Relaxed structures from a DFT study of interstitial Cu at the As core of the perfect 60° dislocation in AlAs (F-43m)

They can include metastable forms and reference structures, such as a clean host or a free molecule. Learned potentials proposed many of the starting structures, and made any amorphous part.

The defect in the dipole's cell (Al288As288Cu, charge +3), relaxed in r2SCAN:
577
Lattice="18.933 -19.7561 -0.9002 22.6942 19.7561 0.4501 0 0 16.0645" pbc="T T T"
As 24.821 -0.435 -0.282
As 23.029 -3.708 -0.025
Al 18.352 -2.903 -0.03
Al 25.34 -2.868 -0.024
Al 23.203 -6.173 0.115
As 16.121 -3.804 0.113
As 30.361 -3.429 0.141
As 20.653 -16.878 0.221
Al 23.019 -16.029 0.213
As 23.197 -13.564 0.233
Al 25.553 -12.759 0.236
As 25.62 -10.271 0.208
Al 20.947 -9.461 0.216
Al 27.963 -9.433 0.234
As 20.894 -6.997 0.151
As 27.977 -6.915 0.167
Al 16.306 -6.237 0.242
Al 30.316 -5.995 0.227
Al 16.126 -16.061 0.279
As 16.287 -13.605 0.344
Al 18.593 -12.76 0.274
As 18.642 -10.303 0.278
Al 14.077 -9.511 0.411
As 14.036 -7.081 0.442
Al 32.9 -2.77 0.447
As 11.185 -0.532 0.355
As 11.784 -10.306 0.536
Al 11.662 -2.98 0.535
As 40.473 -0.443 0.623
Al 9.481 -6.361 0.655
As 33.573 -0.37 0.714
Al 35.963 0.426 0.653
As 7.159 -7.048 0.751
As 9.479 -3.963 0.797
As 36.513 2.848 0.796
Al 5.168 -2.846 0.908
Al 34.486 7.036 0.918
Al 32.184 3.945 0.961
As 32.167 6.345 1.02
As 5.724 -0.425 1.094
Al 1.208 0.444 1.067
Al 8.127 0.363 1.106
As 8.803 2.765 1.123
As 29.922 3.116 1.073
Al 29.851 10.289 1.124
Al 11.292 3.447 1.178
As 11.314 5.997 1.189
Al 27.58 7.083 1.183
As 13.67 9.44 1.22
As 27.548 9.508 1.211
As 18.39 6.124 1.348
As 25.325 6.185 1.297
Al 13.649 6.918 1.268
Al 20.705 6.966 1.347
As 20.676 9.432 1.324
Al 16.017 10.264 1.296
Al 22.984 10.279 1.3
As 23.05 12.741 1.336
As 16.092 12.753 1.304
Al 18.45 13.558 1.349
Al 25.355 13.602 1.298
As 16.2 2.782 1.37
As 23.211 2.853 1.447
Al 18.522 3.654 1.422
Al 25.457 3.739 1.353
As 18.66 16.026 1.416
As 25.545 16.059 1.388
Al 21.033 16.876 1.425
As 14.475 -0.725 1.585
Al 16.652 0.33 1.597
As 21.353 -0.446 1.695
As 28.266 -0.371 1.717
Al 23.622 0.416 1.685
As 19.53 -3.725 2.006
As 26.625 -3.654 2.026
Al 21.812 -2.882 1.955
Al 30.252 0.916 2
As 24.408 -6.975 2.137
Al 28.971 -2.767 2.08
Al 19.539 -16.041 2.236
Al 22.048 -12.741 2.243
As 22.11 -10.274 2.227
Al 24.438 -9.452 2.207
Al 19.724 -6.183 2.156
Al 26.736 -6.134 2.153
Al 14.998 -3.019 2.167
As 17.209 -16.91 2.278
As 19.722 -13.582 2.277
As 29.123 -10.327 2.25
Al 17.503 -9.487 2.295
As 17.446 -7.039 2.257
As 31.487 -6.896 2.26
Al 15.19 -12.755 2.366
As 15.212 -10.316 2.406
Al 33.869 -6.146 2.407
Al 12.869 -6.306 2.461
As 12.767 -3.892 2.486
As 34.037 -3.663 2.462
Al 36.471 -2.877 2.527
Al 10.628 -9.549 2.565
As 10.602 -7.144 2.639
Al 39.394 0.414 2.638
As 37.023 -0.449 2.653
Al 6.056 -6.22 2.78
Al 8.447 -3.093 2.838
Al 32.652 0.69 2.761
Al 35.51 3.779 2.821
As 6.141 -3.784 2.897
As 33.219 3.059 2.943
As 35.588 6.206 2.909
Al 31.027 7.102 3.048
As 9.016 -0.724 3.115
As 2.294 -0.413 3.068
Al 4.664 0.451 3.105
As 5.224 2.877 3.118
Al 7.648 3.645 3.139
Al 28.773 3.904 3.108
As 7.777 6.129 3.144
As 30.994 9.511 3.113
As 12.645 2.698 3.2
As 28.734 6.313 3.174
Al 10.154 6.903 3.186
Al 12.51 10.327 3.21
Al 26.411 10.31 3.233
Al 14.972 3.624 3.344
As 14.874 6.111 3.294
Al 17.206 6.954 3.344
Al 24.168 7.003 3.308
As 17.191 9.433 3.31
As 24.125 9.455 3.3
Al 19.521 10.26 3.332
As 26.448 12.751 3.292
Al 13.142 0.232 3.38
As 26.604 2.901 3.364
Al 22.037 3.695 3.438
As 21.882 6.151 3.359
As 19.597 12.73 3.355
Al 21.925 13.572 3.352
As 22.138 16.035 3.425
Al 24.472 16.912 3.408
As 19.749 2.846 3.456
As 17.886 -0.457 3.664
As 24.821 -0.436 3.732
Al 20.157 0.403 3.67
Al 27.049 0.489 3.68
As 23.03 -3.708 3.992
Al 18.357 -2.883 3.995
Al 25.34 -2.867 3.992
Al 23.204 -6.172 4.132
As 20.654 -16.879 4.238
Al 23.022 -16.033 4.228
As 23.198 -13.567 4.248
Al 25.556 -12.764 4.246
As 25.621 -10.275 4.221
Al 20.946 -9.461 4.234
Al 27.965 -9.44 4.242
As 20.895 -6.997 4.171
As 27.977 -6.92 4.179
Al 30.316 -5.997 4.24
As 16.137 -3.817 4.174
As 30.361 -3.43 4.155
Al 16.124 -16.061 4.296
Al 18.591 -12.761 4.292
As 18.642 -10.303 4.3
Al 16.296 -6.249 4.278
As 16.286 -13.606 4.363
Al 14.073 -9.511 4.43
As 11.129 -0.642 4.358
As 14.022 -7.083 4.451
Al 11.635 -3.024 4.479
Al 32.899 -2.771 4.462
As 11.781 -10.309 4.554
As 40.478 -0.442 4.64
Al 9.463 -6.38 4.67
As 33.571 -0.37 4.73
Al 35.962 0.426 4.669
As 7.143 -7.062 4.769
As 9.452 -3.992 4.811
As 36.512 2.847 4.813
Al 5.169 -2.84 4.925
Al 34.484 7.034 4.936
Al 32.183 3.943 4.977
As 32.166 6.343 5.037
As 5.749 -0.426 5.109
Al 1.217 0.442 5.083
Al 8.175 0.361 5.11
As 8.846 2.767 5.135
As 29.92 3.115 5.09
Al 29.844 10.279 5.141
Al 11.354 3.463 5.194
As 11.327 6.007 5.204
Al 27.578 7.078 5.199
As 13.674 9.449 5.236
As 27.542 9.502 5.227
As 25.323 6.184 5.312
Al 13.66 6.931 5.282
As 20.682 9.442 5.34
Al 16.022 10.27 5.311
Al 22.99 10.285 5.316
As 16.094 12.758 5.32
Al 25.357 13.605 5.314
As 16.238 2.836 5.398
Al 18.553 3.681 5.444
Al 25.456 3.738 5.369
As 18.405 6.146 5.365
Al 20.717 6.978 5.365
As 23.053 12.746 5.352
Al 18.453 13.561 5.365
As 18.662 16.028 5.432
As 25.546 16.061 5.404
Al 21.036 16.877 5.441
As 14.41 -0.535 5.51
As 23.209 2.854 5.461
Al 16.662 0.39 5.618
As 21.364 -0.444 5.713
As 28.265 -0.37 5.734
Al 23.629 0.419 5.703
As 19.533 -3.72 6.025
As 26.626 -3.652 6.041
Al 21.816 -2.88 5.974
Al 30.251 0.916 6.018
Al 14.925 -2.911 6.098
Al 28.972 -2.766 6.095
As 22.11 -10.273 6.242
Al 24.439 -9.451 6.22
As 24.41 -6.974 6.152
Al 19.723 -6.178 6.173
Al 26.736 -6.132 6.164
As 17.208 -16.91 6.294
Al 19.537 -16.041 6.25
As 19.722 -13.582 6.293
Al 22.047 -12.74 6.255
As 29.124 -10.318 6.263
Al 17.503 -9.487 6.318
As 17.446 -7.039 6.284
As 31.488 -6.89 6.275
Al 15.189 -12.752 6.385
As 15.21 -10.312 6.426
Al 33.87 -6.142 6.422
Al 12.873 -6.279 6.467
As 12.745 -3.856 6.472
As 34.038 -3.66 6.478
Al 36.472 -2.876 6.543
Al 10.631 -9.537 6.582
As 10.607 -7.129 6.656
As 37.023 -0.448 6.668
Al 39.394 0.415 6.652
Al 6.055 -6.215 6.797
Al 8.447 -3.09 6.85
Al 32.651 0.69 6.778
Al 35.51 3.778 6.838
As 6.14 -3.778 6.914
As 35.589 6.205 6.926
As 33.219 3.059 6.96
As 9.006 -0.714 7.149
As 2.308 -0.412 7.086
Al 4.685 0.449 7.116
As 5.235 2.877 7.13
Al 7.663 3.646 7.138
Al 28.773 3.906 7.124
Al 31.029 7.106 7.065
As 30.997 9.515 7.13
As 12.656 2.749 7.244
As 7.781 6.131 7.156
As 28.736 6.315 7.191
Al 10.155 6.914 7.193
Al 12.511 10.335 7.224
As 14.882 6.134 7.313
Al 24.174 7.007 7.326
As 17.196 9.445 7.327
As 24.128 9.459 7.318
Al 19.527 10.267 7.349
Al 26.414 10.313 7.251
As 26.448 12.754 7.309
Al 13.13 0.298 7.397
As 26.604 2.903 7.38
Al 14.991 3.652 7.368
As 21.888 6.158 7.377
Al 17.215 6.969 7.361
As 19.601 12.736 7.372
Al 21.93 13.576 7.369
As 22.143 16.038 7.443
Al 24.479 16.913 7.426
As 19.763 2.857 7.477
Al 22.048 3.702 7.457
As 17.894 -0.442 7.668
Al 20.166 0.413 7.68
Al 27.049 0.49 7.699
As 24.822 -0.435 7.752
As 23.032 -3.707 8.01
Al 18.344 -2.872 8.001
Al 25.343 -2.867 8.009
Al 23.205 -6.172 8.148
As 16.094 -3.747 8.127
As 20.654 -16.879 8.25
Al 23.021 -16.031 8.234
As 25.621 -10.271 8.233
Al 27.96 -9.421 8.247
As 20.896 -6.995 8.187
As 27.977 -6.907 8.191
As 30.363 -3.426 8.172
Al 16.125 -16.059 8.313
As 23.197 -13.565 8.259
Al 18.593 -12.761 8.31
Al 25.553 -12.76 8.254
As 18.644 -10.303 8.319
Al 20.948 -9.46 8.251
Al 16.28 -6.196 8.275
Al 30.318 -5.992 8.256
As 16.287 -13.603 8.381
Al 14.074 -9.493 8.446
As 11.131 -0.618 8.373
As 14.017 -7.06 8.463
Al 11.632 -2.998 8.48
Al 32.901 -2.769 8.479
As 11.784 -10.303 8.569
Al 9.466 -6.365 8.686
As 33.573 -0.368 8.747
As 40.477 -0.442 8.653
Al 35.963 0.427 8.686
As 7.149 -7.054 8.785
As 9.458 -3.972 8.827
As 36.513 2.849 8.83
Al 5.177 -2.834 8.945
Al 32.184 3.946 8.994
Al 34.487 7.039 8.952
As 5.759 -0.419 9.138
Al 1.215 0.443 9.092
Al 8.19 0.382 9.14
As 29.921 3.118 9.106
As 32.168 6.346 9.054
As 8.845 2.788 9.154
Al 11.345 3.505 9.21
As 11.323 6.039 9.22
Al 27.581 7.082 9.216
As 27.546 9.507 9.244
Al 29.848 10.286 9.157
As 25.326 6.187 9.331
Al 13.661 6.95 9.296
As 13.676 9.464 9.252
Al 16.025 10.278 9.328
Al 22.993 10.289 9.334
As 16.096 12.764 9.337
Al 25.361 13.609 9.333
As 16.248 2.851 9.418
Al 25.459 3.741 9.387
As 18.412 6.157 9.382
Al 20.723 6.985 9.382
As 20.686 9.448 9.357
As 23.057 12.75 9.37
Al 18.455 13.564 9.382
As 18.663 16.031 9.448
As 25.553 16.065 9.424
As 14.449 -0.526 9.471
As 23.214 2.856 9.48
Al 18.563 3.693 9.462
Al 21.036 16.878 9.456
Al 16.689 0.408 9.627
As 21.355 -0.44 9.732
Al 23.624 0.42 9.722
As 28.267 -0.369 9.75
As 19.525 -3.715 10.031
Al 21.81 -2.877 9.985
Al 30.253 0.918 10.034
As 26.628 -3.653 10.059
Al 14.935 -2.899 10.112
Al 28.973 -2.765 10.113
Al 24.442 -9.452 10.236
As 24.412 -6.975 10.168
Al 19.719 -6.173 10.186
Al 26.739 -6.133 10.183
As 17.211 -16.911 10.309
Al 19.541 -16.043 10.265
As 19.726 -13.585 10.308
Al 22.051 -12.742 10.271
As 22.114 -10.275 10.257
As 29.116 -10.282 10.27
Al 17.499 -9.47 10.326
As 17.435 -7.015 10.28
As 31.489 -6.883 10.293
Al 15.189 -12.743 10.4
As 15.208 -10.3 10.441
Al 33.872 -6.14 10.44
Al 12.873 -6.259 10.485
As 12.749 -3.828 10.478
As 34.039 -3.658 10.495
Al 10.636 -9.533 10.596
Al 36.472 -2.875 10.56
As 10.614 -7.124 10.666
As 37.024 -0.448 10.684
Al 39.395 0.414 10.668
Al 6.068 -6.203 10.814
Al 32.653 0.692 10.794
As 6.168 -3.76 10.934
Al 8.479 -3.065 10.874
Al 35.512 3.782 10.854
As 35.59 6.21 10.942
As 33.22 3.062 10.977
As 2.293 -0.409 11.101
Al 4.66 0.459 11.123
As 5.221 2.884 11.143
Al 7.641 3.659 11.147
Al 28.775 3.909 11.142
Al 31.031 7.109 11.081
As 31.002 9.52 11.145
As 9.006 -0.654 11.232
As 7.772 6.144 11.168
As 28.739 6.318 11.208
Al 10.131 6.968 11.184
Al 12.512 10.344 11.241
Al 13.214 0.37 11.322
As 12.644 2.801 11.257
As 14.883 6.151 11.328
Al 24.175 7.01 11.343
As 17.197 9.45 11.344
As 24.132 9.463 11.335
Al 26.418 10.32 11.268
As 26.459 12.762 11.327
As 26.606 2.904 11.398
Al 14.993 3.676 11.377
As 21.889 6.159 11.395
Al 17.219 6.975 11.377
Al 19.528 10.27 11.365
As 19.601 12.737 11.388
Al 21.929 13.577 11.385
Al 24.475 16.915 11.44
As 19.763 2.858 11.495
Al 22.049 3.703 11.475
As 22.141 16.038 11.459
As 17.871 -0.439 11.699
Al 20.153 0.413 11.702
Al 27.05 0.491 11.714
As 24.823 -0.435 11.767
As 23.03 -3.708 12.021
Al 18.356 -2.868 12.018
Al 25.341 -2.867 12.024
As 16.111 -3.747 12.135
As 20.896 -6.998 12.196
As 27.978 -6.912 12.214
Al 23.205 -6.173 12.162
As 30.362 -3.427 12.189
As 20.654 -16.878 12.269
Al 16.127 -16.06 12.327
Al 23.019 -16.028 12.256
As 23.198 -13.564 12.279
Al 18.594 -12.76 12.32
Al 25.554 -12.757 12.276
As 18.644 -10.302 12.322
As 25.621 -10.27 12.253
Al 20.949 -9.462 12.263
Al 27.962 -9.428 12.278
Al 16.289 -6.2 12.292
Al 30.317 -5.993 12.276
As 11.253 -0.624 12.278
As 16.289 -13.604 12.392
Al 14.073 -9.483 12.462
As 14.018 -7.043 12.482
Al 11.674 -3.042 12.531
Al 32.901 -2.769 12.495
As 11.786 -10.297 12.586
Al 9.48 -6.366 12.698
As 40.474 -0.442 12.671
Al 35.964 0.427 12.701
As 7.16 -7.048 12.801
As 9.482 -3.969 12.843
As 33.573 -0.369 12.763
As 36.514 2.848 12.844
Al 5.173 -2.84 12.959
Al 32.186 3.948 13.01
Al 34.488 7.043 12.968
As 5.719 -0.412 13.147
Al 1.209 0.444 13.111
As 29.923 3.12 13.123
As 32.17 6.349 13.07
Al 8.106 0.408 13.209
As 8.813 2.809 13.167
Al 11.28 3.646 13.18
As 11.295 6.13 13.206
Al 27.582 7.084 13.232
Al 29.852 10.29 13.172
As 25.327 6.187 13.347
Al 13.661 6.954 13.315
As 13.675 9.466 13.27
As 27.55 9.51 13.26
Al 16.024 10.276 13.346
Al 22.99 10.286 13.35
Al 25.359 13.607 13.347
As 16.238 2.843 13.421
Al 25.458 3.741 13.403
As 18.403 6.149 13.399
Al 20.717 6.98 13.399
As 20.682 9.443 13.373
As 23.055 12.747 13.385
As 16.095 12.762 13.354
Al 18.454 13.563 13.399
As 25.549 16.065 13.438
As 14.402 -0.51 13.487
As 23.213 2.855 13.497
Al 18.558 3.687 13.479
As 18.662 16.029 13.465
Al 21.035 16.878 13.473
As 21.357 -0.445 13.743
Al 16.662 0.411 13.667
Al 23.625 0.418 13.735
As 28.267 -0.368 13.767
As 19.531 -3.725 14.044
Al 21.813 -2.882 14.001
As 26.626 -3.653 14.075
Al 14.99 -2.931 14.144
Al 28.972 -2.765 14.129
Al 30.253 0.919 14.052
As 24.409 -6.974 14.185
Al 19.725 -6.183 14.197
Al 26.737 -6.133 14.202
As 17.21 -16.91 14.325
Al 19.539 -16.04 14.283
As 19.724 -13.582 14.323
Al 22.049 -12.74 14.289
As 22.111 -10.274 14.274
As 29.12 -10.307 14.305
Al 17.504 -9.485 14.336
Al 24.44 -9.451 14.255
As 17.445 -7.036 14.287
As 31.487 -6.889 14.311
Al 15.191 -12.75 14.411
As 15.211 -10.31 14.449
Al 12.206 0.479 14.422
Al 12.899 -6.274 14.531
Al 33.87 -6.143 14.457
As 12.775 -3.812 14.544
As 34.037 -3.66 14.512
Al 10.641 -9.524 14.614
Al 36.471 -2.876 14.576
As 10.626 -7.109 14.686
As 37.023 -0.448 14.701
Al 39.394 0.414 14.686
Al 6.059 -6.218 14.828
Al 32.653 0.691 14.81
As 6.15 -3.781 14.946
Al 8.457 -3.097 14.883
Al 35.512 3.779 14.869
As 33.221 3.06 14.992
As 35.59 6.207 14.957
As 2.286 -0.411 15.118
Al 31.034 7.114 15.097
As 9.005 -0.725 15.191
Al 4.65 0.459 15.153
As 12.51 2.82 15.151
As 5.221 2.883 15.165
Al 7.64 3.666 15.181
Al 28.775 3.911 15.157
As 7.772 6.145 15.194
As 28.741 6.321 15.223
Al 10.142 6.933 15.245
As 31.006 9.526 15.161
As 14.849 6.083 15.343
Al 12.51 10.337 15.264
Al 26.413 10.312 15.283
As 26.451 12.753 15.341
As 26.607 2.905 15.414
Al 14.943 3.582 15.375
As 21.883 6.15 15.41
Al 17.19 6.94 15.395
Al 24.169 7.004 15.359
As 17.184 9.423 15.36
As 24.127 9.456 15.35
Al 19.516 10.254 15.381
As 19.595 12.726 15.404
Al 21.924 13.571 15.401
As 19.753 2.843 15.51
Al 22.04 3.694 15.491
As 22.138 16.033 15.474
Al 24.472 16.912 15.456
Cu 13.433 -1.273 15.591
As 17.876 -0.473 15.697
Al 20.152 0.399 15.71
Al 27.049 0.491 15.73
